Simulation summary

formula & space group & system & theory & remark & largest spin moment on one atom [μB] \\
\hline
K6MnTe4 & P63mc & - & r2SCAN & - & 4.520 \\
hexagonal perovskite Ba$_{5}$Nb$_{4}$O$_{15}$ & - & $\mathrm{Ru_{Nb}}$ defect (6-fold site), 1/4 substitution & r2SCAN & doubtful & 1.682 \\
Cs$_{2}$CrF$_{6}$ & Fm-3m & (110) facet, film thickness 9.4 Å & N12-SX & - & 1.807 \\
La$_{3}$Mn$_{2}$N$_{5}$ & Immm & (010) facet, film thickness 3.7 Å & HSE12s & not the ground state & 3.296 \\
W3MoS2Se6 & P-6m2 & neutral Mo interstitial, 36-atom cell & PBEsol & - & 0.000 \\
Mg$_{2}$MnCl$_{6}$ & - & 2D sheet & PBEsol & - & 4.448 \\
HfV$_{2}$O$_{6}$ & C2/m & (110) facet, film thickness 12.9 Å & HISS & - & 0.807 \\
K$_{2}$OsBr$_{6}$ & C2/m & (110) facet, film thickness 11.7 Å & HSE06 & - & 1.474 \\
Hf$_{2}$Fe$_{3}$Sn & P6$_{3}$/mmc & (10-10) facet, film thickness 13.1 Å & PBEsol & - & 2.310 \\
Tl$_{2}$MnCl$_{2}$Br$_{4}$ & I4/mmm & (101) facet, film thickness 11.4 Å & HSE06 & - & 3.394 \\
LaFe & R-3m & (11-20) surface, 7.9 Å film & HSEsol & doubtful: the result may owe much to the strain of another method's geometry & 2.494 \\
SrCaMo2O8 & I-4m2 & neutral Sr interstitial, 36-atom cell & r2SCAN & doubtful & 0.474 \\